Relaxed structures from a DFT study of these cases:
- a Si vacancy with added H near the interface of SiO2 on Si(001) (model 2)
- a Si vacancy near the interface of SiO2 on Si(001) (model 2)

They can include metastable forms and reference structures, such as a clean host or a free molecule. Learned potentials proposed many of the starting structures, and made any amorphous part.

A periodic cell (H6O84Si166, charge -1, net moment 1 μB), relaxed in r2SCAN:
256
Lattice="12.1738 0 0 0 12.1738 0 0.0833 -0.0539 29.9199" pbc="T T T"
H 12.092 8.16 0.062
Si 9.042 6.918 0.213
Si 7.021 10.727 0.56
Si 4.106 5.228 0.67
O 7.833 7.91 0.67
Si 0.921 0.396 0.843
O 8.577 5.547 0.94
H 3.514 1.208 1.131
Si 10.051 2.992 1.113
O 3.871 6.78 1.064
Si 11.139 7.731 1.101
Si 4.9 1.736 1.234
Si 0.017 4.076 1.229
O 2.032 11.403 1.15
Si 10.896 11.627 1.28
O 2.979 9.078 1.888
Si 7.307 8.816 1.958
Si 6.136 0.031 2.234
Si 1.123 2.317 2.323
Si 8.721 4.57 2.253
Si 4.73 3.738 2.38
Si 3.534 7.628 2.423
Si 9.909 1.133 2.506
Si 12.041 6.047 2.474
Si 10.977 9.632 2.479
Si 2.502 10.541 2.463
Si 5.577 7.974 3.525
Si 6.726 4.239 3.565
Si 9.02 9.165 3.644
Si 4.34 11.47 3.635
Si 7.919 0.636 3.665
Si 2.952 2.983 3.7
Si 1.787 6.654 3.712
Si 10.262 5.439 3.839
Si 0.626 10.198 3.839
Si 11.638 1.791 3.901
Si 6.117 6.099 4.921
Si 3.665 1.136 5.002
Si 7.287 2.441 5.033
Si 4.929 9.686 5.038
Si 2.379 4.817 5.067
Si 9.628 7.327 5.072
Si 8.486 10.969 5.05
Si 10.959 3.636 5.18
Si 1.212 8.406 5.181
Si 0.045 12.079 5.151
Si 4.276 5.451 6.333
Si 5.462 1.781 6.402
Si 7.843 6.678 6.433
Si 3.091 9.062 6.424
Si 6.695 10.328 6.433
Si 10.339 11.512 6.437
Si 1.887 0.531 6.452
Si 9.102 3.01 6.452
Si 0.608 4.248 6.508
Si 11.497 7.862 6.457
Si 4.86 3.631 7.747
Si 9.742 1.174 7.79
Si 1.24 2.376 7.797
Si 8.495 4.85 7.793
Si 12.139 6.066 7.847
Si 3.662 7.242 7.773
Si 7.269 8.504 7.805
Si 10.941 9.696 7.819
Si 2.471 10.878 7.81
Si 6.062 12.12 7.8
Si 7.915 0.549 9.118
Si 6.675 4.225 9.142
Si 11.582 1.778 9.162
Si 3.048 3.013 9.155
Si 10.315 5.442 9.185
Si 1.826 6.684 9.165
Si 5.443 7.889 9.162
Si 9.11 9.081 9.158
Si 0.625 10.288 9.168
Si 4.259 11.47 9.211
Si 3.66 1.161 10.51
Si 7.299 2.361 10.461
Si 10.976 3.618 10.523
Si 2.426 4.849 10.514
Si 6.092 6.08 10.489
Si 9.745 7.289 10.539
Si 8.505 10.914 10.5
Si 12.189 12.113 10.527
Si 1.209 8.482 10.582
Si 4.792 9.625 10.632
Si 9.116 2.959 11.813
Si 4.29 5.441 11.841
Si 1.856 0.531 11.893
Si 5.505 1.74 11.852
Si 0.591 4.341 11.907
Si 7.901 6.712 11.854
Si 11.557 7.872 11.944
Si 6.676 10.323 11.858
Si 10.345 11.483 11.871
Si 2.966 8.959 12.096
Si 1.271 2.45 13.123
Si 4.949 3.605 13.138
Si 8.485 4.816 13.091
Si 9.715 1.13 13.191
Si 7.345 8.574 13.229
Si 10.969 9.716 13.321
Si 6.035 12.097 13.263
Si 0.093 6.176 13.398
Si 2.406 10.898 13.38
Si 3.595 7.009 13.456
Si 11.601 1.821 14.408
Si 10.261 5.474 14.41
Si 3.096 3.143 14.455
Si 6.736 4.277 14.533
Si 5.517 7.931 14.524
Si 7.878 0.517 14.577
Si 9.133 9.164 14.712
Si 4.248 11.532 14.741
Si 0.566 10.346 14.783
Si 2.67 5.393 15.217
Si 11.02 3.667 15.692
Si 7.437 2.45 15.824
Si 6.391 6.227 15.847
Si 3.68 1.367 15.919
Si 9.415 7.114 15.869
Si 1.088 8.341 15.907
Si 12.145 0.178 15.975
Si 4.84 9.589 16.091
Si 8.51 11.008 16.146
O 7.902 6.65 16.485
Si 0.784 4.681 16.579
Si 4.22 6.09 16.92
Si 9.406 2.672 17.128
Si 11.487 7.307 17.124
Si 10.118 0.346 17.217
Si 5.592 2.02 17.173
Si 3.16 8.241 17.215
Si 1.788 0.985 17.266
O 0.047 5.876 17.442
Si 6.744 9.994 17.506
O 5.371 3.402 18.005
Si 1.499 3.148 18.237
H 2.168 12.11 18.245
O 5.956 0.901 18.291
O 9.106 3.455 18.57
Si 4.271 4.446 18.573
O 11.235 7.821 18.649
O 2.968 8.512 18.843
O 2.914 3.619 18.913
O 10.11 10.173 18.953
Si 6.043 11.63 18.991
Si 10.58 11.678 19.329
O 0.38 3.247 19.436
Si 7.205 8.484 19.377
O 6.275 7.137 19.476
O 8.773 8.051 19.604
Si 10.257 8.694 19.557
O 4.589 11.301 19.634
O 12.139 11.724 19.827
O 4.843 4.978 19.993
Si 8.923 3.25 20.165
O 7.113 11.715 20.216
O 7.981 1.972 20.439
Si 2.917 8.32 20.447
O 9.705 -0.01 20.617
Si 5.368 6.374 20.598
H 6.806 9.276 20.564
O 2.418 0.058 20.772
O 10.361 2.954 20.833
Si 11.967 2.975 20.913
O 8.239 4.504 20.939
O 1.427 7.873 20.901
Si 8.194 0.463 20.971
O 4.071 7.288 20.959
O 11.025 8.873 20.966
Si 3.685 11.237 20.961
Si 0.833 0.082 21.097
O 3.168 9.731 21.182
O 0.371 1.576 21.466
Si 12.208 8.052 21.706
O 6.274 5.964 21.894
O 11.584 6.582 21.9
O 0.183 4.083 22.012
Si 7.331 4.782 22.264
O 4.573 11.623 22.251
H 8.008 0.368 22.423
O 0.632 11.315 22.377
O 6.61 3.394 22.721
Si 11.983 5.379 22.879
O 0.252 8.834 23.115
O 8.234 5.228 23.546
Si 0.076 10.384 23.551
O 4.978 1.553 23.682
O 1.111 5.83 23.708
Si 4.615 -0.011 23.764
O 10.701 10.795 23.796
O 10.81 5.2 23.959
Si 6.101 2.633 24.058
O 3.167 11.947 24.452
Si 9.403 4.776 24.58
O 9.495 3.165 24.736
O 5.72 11.406 24.655
O 8.204 10.613 24.777
O 7.287 1.848 24.85
O 5.593 6.34 24.95
O 0.948 10.62 24.905
O 5.438 3.735 25.025
O 3.203 5.241 24.996
O 6.302 8.873 24.952
Si 9.714 11.1 25.036
Si 1.616 5.415 25.17
O 9.623 0.536 25.265
Si 6.726 10.377 25.36
Si 8.789 1.912 25.462
Si 4.71 5.086 25.476
Si 2.392 11.03 25.522
O 0.947 3.981 25.584
Si 6.024 7.59 25.876
O 3.279 9.726 25.894
O 9.188 5.473 26.037
O 1.248 6.614 26.201
O 10.305 10.183 26.228
O 2.912 2.513 26.498
Si 1.369 2.924 26.747
O 7.354 7.238 26.727
O 0.452 1.562 26.826
O 4.821 7.895 26.912
O 2.181 11.795 26.93
O 8.737 2.232 27.044
O 6.676 10.511 26.994
O 4.708 5.126 27.095
H 3.602 2.58 27.166
Si 8.26 6.009 27.256
Si 3.711 8.996 27.284
O 12.007 8.5 27.503
Si 1.076 7.424 27.595
Si 11.125 9.878 27.575
Si 0.901 0.243 27.693
O 7.284 4.79 27.722
O 12.015 11.208 27.85
O 2.41 8.291 27.933
O 5.422 2.887 28.076
O 1.145 3.703 28.129
Si 5.752 4.483 28.132
O 5.509 0.272 28.273
O 4.415 10.037 28.32
Si 5.835 10.844 28.371
O 9.269 0.146 28.509
O 9.122 6.556 28.521
Si 8.859 1.714 28.555
O 0.912 6.273 28.743
O 10.002 9.788 28.764
Si 5.852 1.655 29.056
O 1.248 0.753 29.194
O 7.443 1.813 29.323
Si 1.303 4.778 29.305
O 9.865 2.638 29.417
O 5.477 5.104 29.591
Si 9.383 11.085 29.598
O 2.872 4.708 29.762

A periodic cell (H6O84Si166, charge +1, net moment 1 μB), relaxed in r2SCAN:
256
Lattice="12.1738 0 0 0 12.1738 0 0.0833 -0.0539 29.9199" pbc="T T T"
H 12.113 8.165 0.068
Si 9.05 6.937 0.205
Si 7.015 10.739 0.557
Si 4.116 5.244 0.667
O 7.839 7.923 0.671
Si 0.921 0.402 0.841
O 8.589 5.561 0.929
H 3.51 1.219 1.135
Si 10.056 3.001 1.098
O 3.878 6.793 1.068
Si 11.147 7.741 1.097
Si 4.895 1.748 1.23
Si 0.023 4.087 1.219
O 2.03 11.413 1.16
Si 10.894 11.636 1.275
O 2.975 9.086 1.901
Si 7.306 8.828 1.952
Si 6.133 0.043 2.23
Si 8.723 4.579 2.236
Si 1.12 2.326 2.32
Si 4.726 3.748 2.378
Si 3.535 7.636 2.425
Si 9.908 1.143 2.499
Si 12.04 6.053 2.472
Si 10.977 9.641 2.476
Si 2.5 10.55 2.469
Si 5.579 7.982 3.524
Si 6.727 4.248 3.551
Si 9.02 9.169 3.639
Si 4.341 11.479 3.635
Si 7.918 0.643 3.658
Si 2.949 2.991 3.696
Si 1.785 6.659 3.711
Si 10.26 5.441 3.833
Si 0.62 10.206 3.842
Si 11.633 1.798 3.898
Si 6.117 6.102 4.912
Si 3.664 1.145 4.998
Si 7.288 2.45 5.02
Si 4.93 9.693 5.037
Si 8.481 10.972 5.043
Si 2.376 4.822 5.065
Si 9.625 7.329 5.064
Si 10.951 3.639 5.181
Si 1.211 8.411 5.18
Si 0.035 12.087 5.152
Si 4.277 5.453 6.324
Si 1.882 0.54 6.444
Si 5.469 1.789 6.391
Si 7.841 6.677 6.426
Si 3.092 9.07 6.421
Si 6.695 10.33 6.435
Si 10.326 11.514 6.435
Si 9.091 3.013 6.454
Si 0.603 4.251 6.504
Si 11.493 7.861 6.45
Si 4.863 3.632 7.738
Si 9.717 1.17 7.791
Si 1.233 2.379 7.794
Si 8.478 4.852 7.797
Si 12.132 6.066 7.843
Si 3.664 7.243 7.762
Si 7.266 8.497 7.801
Si 10.935 9.694 7.81
Si 2.477 10.893 7.802
Si 6.07 12.133 7.792
Si 7.901 0.551 9.148
Si 11.567 1.76 9.142
Si 3.055 3.005 9.141
Si 1.828 6.679 9.148
Si 0.627 10.291 9.145
Si 6.658 4.229 9.157
Si 10.305 5.436 9.179
Si 5.44 7.884 9.16
Si 9.106 9.076 9.154
Si 4.268 11.503 9.197
Si 3.662 1.177 10.528
Si 7.262 2.369 10.492
Si 10.927 3.582 10.497
Si 2.434 4.838 10.489
Si 6.059 6.079 10.515
Si 9.726 7.279 10.537
Si 8.517 10.9 10.513
Si 12.188 12.106 10.512
Si 1.233 8.489 10.551
Si 4.819 9.659 10.588
Si 9.088 2.944 11.835
Si 0.597 4.222 11.817
Si 1.853 0.513 11.884
Si 5.466 1.786 11.92
Si 4.245 5.446 11.882
Si 7.88 6.706 11.869
Si 11.565 7.897 11.892
Si 6.677 10.325 11.862
Si 10.368 11.468 11.871
Si 3.005 9.029 12.028
Si 1.238 2.396 13.144
Si 8.434 4.804 13.115
Si 9.704 1.101 13.192
Si 12.14 6.034 13.186
Si 7.329 8.567 13.246
Si 4.876 3.661 13.264
Si 11.012 9.702 13.331
Si 6.035 12.102 13.264
Si 3.591 7.124 13.397
Si 2.422 10.899 13.373
Si 11.579 1.759 14.425
Si 10.242 5.404 14.413
Si 3.046 2.966 14.518
Si 7.88 0.485 14.58
Si 6.723 4.259 14.629
Si 5.511 7.904 14.579
Si 9.158 9.166 14.68
Si 4.267 11.502 14.729
Si 1.675 6.419 14.759
Si 0.627 10.3 14.81
Si 11.035 3.622 15.701
Si 9.538 7.145 15.818
Si 7.457 2.394 15.857
Si 6.542 6.266 15.916
Si 12.174 0.133 16.004
Si 3.704 1.267 15.973
Si 1.196 8.328 16.115
Si 4.873 9.62 16.094
Si 8.558 10.986 16.139
Si 0.809 4.73 16.471
O 8.048 6.709 16.49
Si 5.619 1.948 17.212
Si 9.429 2.619 17.154
Si 11.493 7.273 17.213
Si 10.154 0.285 17.255
Si 1.79 1.005 17.296
Si 3.311 8.334 17.375
O 12.207 5.826 17.459
Si 6.761 10.023 17.474
Si 4.929 6.482 17.665
O 5.392 3.361 18.009
Si 1.521 3.227 18.157
H 2.109 0.03 18.365
O 5.954 0.87 18.379
O 9.065 3.399 18.573
Si 4.383 4.413 18.675
O 11.059 7.683 18.72
O 2.926 3.764 18.809
O 3.05 8.656 18.972
O 9.998 10.073 18.988
Si 6.066 11.585 19.054
O 5.952 7.007 19.2
Si 7.05 8.424 19.26
O 0.421 3.343 19.368
Si 10.567 11.557 19.36
O 8.578 7.979 19.629
Si 10.099 8.595 19.614
O 4.631 11.189 19.688
O 12.134 11.543 19.828
Si 8.94 3.192 20.177
O 4.874 4.794 20.186
O 7.168 11.623 20.247
O 8.013 1.91 20.492
H 6.464 8.998 20.492
Si 2.902 8.345 20.555
O 9.736 12.101 20.647
Si 5.284 6.274 20.665
O 2.424 12.086 20.735
O 10.409 2.914 20.766
Si 12.016 2.967 20.837
O 8.267 4.464 20.932
O 1.365 7.985 20.879
Si 8.229 0.396 21.022
O 3.985 7.174 20.973
O 10.867 8.77 21.017
Si 3.732 11.183 21.031
Si 0.84 -0.002 21.054
O 0.434 1.536 21.272
O 3.296 9.665 21.377
Si 12.141 8.04 21.72
O 6.405 6.075 21.799
O 11.644 6.522 21.862
O 0.212 4.021 21.993
Si 7.383 4.81 22.258
O 4.612 11.703 22.265
O 0.613 11.327 22.389
H 8.032 0.294 22.468
O 6.561 3.489 22.72
Si 12.03 5.328 22.865
O 0.189 8.839 23.108
O 8.284 5.26 23.523
Si 12.229 10.392 23.566
O 4.966 1.613 23.7
O 1.157 5.79 23.681
Si 4.619 0.045 23.795
O 10.688 10.819 23.803
O 10.848 5.188 23.939
Si 6.099 2.688 24.066
O 3.159 11.967 24.44
Si 9.44 4.796 24.584
O 9.512 3.188 24.745
O 5.723 11.462 24.681
O 7.308 1.888 24.798
O 8.197 10.644 24.783
O 5.594 6.373 24.94
O 6.29 8.912 24.942
O 0.956 10.608 24.897
O 3.218 5.256 25.016
O 5.468 3.774 25.062
Si 9.706 11.123 25.051
Si 1.628 5.413 25.171
O 9.624 0.561 25.267
Si 6.72 10.41 25.372
Si 8.791 1.936 25.461
Si 4.724 5.123 25.501
Si 2.396 11.039 25.517
O 0.959 3.981 25.582
Si 6.033 7.624 25.869
O 3.297 9.743 25.88
O 9.212 5.508 26.024
O 1.23 6.625 26.175
O 10.303 10.199 26.231
O 2.922 2.51 26.494
Si 1.38 2.924 26.747
O 7.373 7.268 26.699
O 0.457 1.567 26.826
O 4.838 7.921 26.914
O 2.179 11.798 26.924
O 8.706 2.243 27.042
O 6.672 10.526 27.004
O 4.727 5.17 27.116
H 3.612 2.591 27.162
Si 8.276 6.043 27.244
Si 3.714 9.012 27.277
O 12.002 8.506 27.496
Si 1.073 7.432 27.576
Si 11.125 9.885 27.577
Si 0.903 0.248 27.693
O 7.302 4.825 27.716
O 2.41 8.298 27.905
O 12.016 11.214 27.853
O 5.444 2.915 28.076
O 1.163 3.705 28.129
Si 5.775 4.51 28.141
O 5.505 0.293 28.273
O 4.403 10.057 28.32
Si 5.822 10.863 28.374
O 9.267 0.154 28.501
O 9.134 6.59 28.512
Si 8.853 1.721 28.551
O 0.919 6.28 28.724
O 10.001 9.794 28.766
Si 5.855 1.675 29.053
O 1.253 0.757 29.194
O 7.446 1.817 29.336
Si 1.316 4.79 29.294
O 9.869 2.643 29.407
O 5.5 5.117 29.607
Si 9.38 11.095 29.591
O 2.884 4.726 29.757

A periodic cell (H6O84Si166, charge +1, net moment 1 μB), relaxed in r2SCAN:
256
Lattice="12.1738 0 0 0 12.1738 0 0.0833 -0.0539 29.9199" pbc="T T T"
H 12.133 8.21 0.085
Si 9.059 6.947 0.191
Si 7.01 10.753 0.558
Si 4.11 5.27 0.677
O 7.858 7.936 0.682
Si 0.928 0.413 0.835
O 8.608 5.575 0.927
Si 10.05 3.014 1.109
O 3.891 6.821 1.091
Si 11.156 7.763 1.094
H 3.517 1.241 1.159
Si 4.904 1.767 1.239
Si 0.014 4.099 1.234
O 2.039 11.435 1.184
Si 10.898 11.65 1.278
O 2.979 9.112 1.931
Si 7.316 8.848 1.952
Si 6.14 0.06 2.237
Si 8.729 4.605 2.242
Si 1.124 2.341 2.318
Si 4.734 3.772 2.381
Si 3.544 7.662 2.445
Si 9.912 1.155 2.506
Si 12.048 6.078 2.472
Si 10.982 9.659 2.483
Si 2.505 10.577 2.494
Si 5.593 8.011 3.544
Si 6.732 4.284 3.551
Si 7.922 0.669 3.666
Si 2.953 3.017 3.695
Si 1.786 6.683 3.726
Si 9.027 9.198 3.654
Si 4.356 11.506 3.657
Si 10.268 5.472 3.836
Si 11.639 1.821 3.9
Si 0.618 10.237 3.865
Si 6.126 6.132 4.923
Si 3.667 1.177 5.004
Si 7.3 2.492 5.014
Si 2.387 4.846 5.071
Si 9.636 7.358 5.071
Si 4.948 9.722 5.058
Si 8.486 11.004 5.055
Si 10.963 3.669 5.178
Si 1.221 8.441 5.192
Si 0.03 12.121 5.172
Si 4.284 5.488 6.331
Si 5.481 1.841 6.379
Si 7.853 6.704 6.434
Si 3.103 9.104 6.439
Si 1.889 0.577 6.455
Si 9.104 3.051 6.452
Si 0.61 4.281 6.506
Si 11.498 7.895 6.463
Si 6.719 10.358 6.464
Si 10.32 11.56 6.463
Si 4.869 3.671 7.743
Si 6.085 0.023 7.771
Si 9.712 1.23 7.817
Si 1.239 2.416 7.803
Si 8.495 4.883 7.803
Si 12.144 6.097 7.846
Si 3.677 7.275 7.775
Si 7.296 8.514 7.826
Si 10.936 9.734 7.817
Si 2.48 10.93 7.811
Si 3.058 3.059 9.148
Si 7.887 0.62 9.169
Si 11.58 1.802 9.162
Si 6.671 4.262 9.156
Si 10.321 5.466 9.187
Si 1.833 6.716 9.153
Si 5.458 7.912 9.171
Si 9.141 9.087 9.19
Si 0.622 10.33 9.15
Si 4.295 11.585 9.164
Si 3.651 1.226 10.523
Si 7.205 2.426 10.544
Si 10.939 3.627 10.517
Si 2.438 4.889 10.507
Si 6.09 6.097 10.524
Si 1.233 8.531 10.545
Si 4.869 9.756 10.525
Si 8.515 10.947 10.486
Si 12.182 12.14 10.528
Si 9.797 7.287 10.591
Si 9.092 2.959 11.828
Si 1.856 0.56 11.884
Si 0.611 4.263 11.857
Si 4.26 5.5 11.887
Si 7.916 6.731 11.879
Si 3.038 9.191 11.897
Si 6.701 10.394 11.852
Si 10.355 11.461 11.857
Si 5.375 1.875 11.995
Si 11.656 7.869 11.992
Si 1.2 2.409 13.149
Si 8.462 4.814 13.115
Si 9.65 1.084 13.165
Si 3.744 7.38 13.192
Si 7.41 8.638 13.221
Si 5.996 -0.021 13.265
Si 10.995 9.704 13.337
Si 4.678 3.734 13.397
Si 0.162 6.026 13.373
Si 2.423 10.954 13.356
Si 11.529 1.72 14.377
Si 10.286 5.397 14.458
Si 5.58 8.048 14.5
Si 7.848 0.503 14.58
Si 6.684 4.271 14.576
Si 9.175 9.143 14.736
Si 4.247 11.543 14.74
Si 2.713 3.168 14.782
Si 2.154 6.714 14.761
Si 0.591 10.367 14.752
Si 10.91 3.512 15.691
Si 6.333 6.257 15.79
Si 7.379 2.409 15.854
Si 9.425 7.065 15.884
Si 12.123 0.133 15.987
Si 3.584 1.295 15.973
Si 1.183 8.46 16.039
Si 4.87 9.643 16.115
Si 8.487 10.986 16.136
O 7.867 6.651 16.431
Si 0.812 4.172 16.509
Si 3.926 6.18 16.69
O 0.388 5.705 17.016
Si 11.642 7.085 17.043
Si 10.092 0.255 17.213
Si 5.504 2.017 17.177
Si 9.347 2.557 17.17
Si 3.196 8.368 17.327
Si 1.772 0.784 17.366
Si 6.743 10.067 17.546
O 5.28 3.507 17.8
H 2.114 11.796 18.22
O 5.856 1 18.396
Si 1.494 2.932 18.37
Si 4.143 4.507 18.383
O 9.156 3.353 18.607
O 11.404 7.411 18.624
O 10.558 9.93 18.67
O 2.908 3.573 18.872
O 3.077 8.597 18.945
Si 5.954 11.688 19.034
Si 10.638 11.459 19.236
O 8.916 7.985 19.3
Si 7.36 8.506 19.34
Si 10.456 8.481 19.38
O 6.344 7.235 19.482
O 0.458 3.082 19.613
O 4.491 11.299 19.614
O 4.766 5.173 19.71
O 12.132 11.749 19.816
Si 8.969 3.125 20.205
O 6.949 11.699 20.309
O 8.143 1.768 20.429
Si 5.392 6.413 20.523
Si 2.979 8.357 20.549
O 9.591 11.691 20.458
H 7.208 9.282 20.587
O 2.371 0.061 20.807
O 11.075 8.71 20.847
O 10.394 2.924 20.916
O 8.202 4.353 20.921
Si 8.228 0.248 20.963
O 4.152 7.338 21.017
O 1.494 7.866 20.952
Si 3.663 11.273 21
Si 0.792 0 21.148
Si 11.987 2.863 21.079
O 3.197 9.762 21.299
O 0.28 1.436 21.654
Si 12.228 7.946 21.694
O 6.242 5.836 21.781
O 11.669 6.443 21.816
O 0.228 3.96 22.169
Si 7.296 4.682 22.234
O 4.586 11.734 22.233
O 0.606 11.104 22.315
H 8.172 0.17 22.424
O 6.565 3.31 22.714
Si 11.995 5.323 22.918
O 0.123 8.706 23.126
O 8.189 5.178 23.502
Si 12.197 10.268 23.55
Si 4.575 0.004 23.784
O 4.897 1.577 23.799
O 1.089 5.841 23.753
O 10.674 10.763 23.793
O 10.762 5.224 23.936
Si 6.077 2.616 24.1
O 3.112 11.879 24.403
Si 9.363 4.769 24.557
O 9.477 3.161 24.72
O 5.686 11.412 24.656
O 8.18 10.631 24.785
O 7.278 1.821 24.86
O 0.922 10.515 24.881
O 5.49 3.774 25.048
O 3.204 5.213 24.997
O 5.567 6.375 24.954
O 6.276 8.893 24.968
Si 9.697 11.096 25.04
Si 1.623 5.42 25.202
O 9.629 0.535 25.258
Si 6.702 10.397 25.368
Si 8.786 1.906 25.458
Si 4.714 5.105 25.483
Si 2.352 10.976 25.498
O 0.938 3.997 25.623
Si 6.006 7.612 25.893
O 3.261 9.7 25.905
O 9.143 5.479 26.006
O 1.284 6.63 26.229
O 10.287 10.181 26.235
O 2.897 2.474 26.519
O 7.343 7.258 26.732
O 0.432 1.575 26.846
Si 1.365 2.924 26.769
O 2.131 11.774 26.885
O 8.742 2.239 27.039
O 4.82 7.909 26.952
O 6.657 10.542 27.002
O 4.702 5.15 27.103
H 3.606 2.624 27.154
Si 8.25 6.027 27.245
Si 3.698 9.002 27.309
O 11.999 8.51 27.513
Si 1.074 7.44 27.615
Si 11.111 9.883 27.58
Si 0.886 0.241 27.683
O 7.284 4.812 27.74
O 11.987 11.221 27.863
O 2.402 8.306 27.978
O 5.413 2.919 28.09
Si 5.749 4.513 28.14
O 1.173 3.701 28.16
O 5.487 0.299 28.288
O 4.394 10.065 28.332
Si 5.81 10.872 28.37
O 9.267 0.161 28.517
O 9.13 6.581 28.503
Si 8.857 1.729 28.552
O 0.885 6.285 28.757
O 9.991 9.794 28.777
Si 5.847 1.683 29.056
O 1.268 0.737 29.185
O 7.44 1.827 29.321
Si 1.301 4.798 29.313
O 9.861 2.653 29.421
O 5.476 5.139 29.6
Si 9.378 11.099 29.598
O 2.864 4.76 29.793
